DFT results

formula  symmetry  system  functional  remark  specific surface energy [J m-2]
orthorhombic Nb$_5$Fe(100)  Cmmm, #65  6.8 Å film  DFT-r2SCAN  doubtful: it includes the strain energy of another functional's geometry  2.21
orthorhombic Ag$_2$ClF$_2$(001)  Fddd, #70  7.1 Å film  SevenNet-l3i5 (machine-learned potential)  -  0.07
Ti2InS  R3m  (11-20) surface, 8.4 Å film  PET-OMAD-S (machine-learned potential)  -  1.39
trigonal ordered Zr$_{0.5}$Ti$_{0.5}$N(10$\bar{1}$0)  P$\bar{3}$m1, #164  3.6 Å film  DFT-r2SCAN  -  2.75
ScPt2Si  Cmcm  (010) surface, 4.9 Å film  vdW-DF-cx  doubtful: it includes the strain energy of another functional's geometry  2.27
orthorhombic Ti$_3$FeN(110)  Cmcm, #63  5.7 Å film  DFT-PBEsol  -  2.44
half-Heusler TaIrGe(110)  -  8.4 Å film  r2SCAN+D3(BJ)  -  2.92
Pb2Sn2SSe3  P4mm  (110) surface, 14.9 Å film  DFT-r2SCAN  doubtful: it includes the strain energy of another functional's geometry  0.20
tetragonal Zr$_4$RuRh(101)  P4/mmm, #123  12.5 Å film  DFT-HSE06  doubtful: it includes the strain energy of another functional's geometry  2.08
orthorhombic TiNb$_3$Ga$_2$(010)  Cmmm, #65  13.0 Å film  PET-OMAD-S (machine-learned potential)  -  1.50
CsPbBr3  Cmcm  (100) surface, 6.7 Å film  DFT-HSE06  -  0.19
rhombohedral MgY$_2$CoO$_6$(11$\bar{2}$0)  R$\bar{3}$, #148  10.8 Å film  DFT-r2SCAN  doubtful: the reference from which the result counts may be unsound  1.16
monoclinic Pt$_2$GeSi$_2$(010)  P2$_1$/m, #11  3.6 Å film  PET-MAD-S 1.6 (machine-learned potential)  -  1.05
rhombohedral Mn$_3$Ge$_2$(10$\bar{1}$1)  R$\bar{3}$m, #166  8.4 Å film  PET-OMat-S (machine-learned potential)  -  1.47
tetragonal CrPd$_4$(001)  I4/m, #87  5.8 Å film  HSEsol  not the ground state; doubtful: it includes the strain energy of another functional's geometry  1.68
tetragonal Co$_6$Pd(100)  I4/mmm, #139  3.8 Å film  MEAM (force field)  -  2.23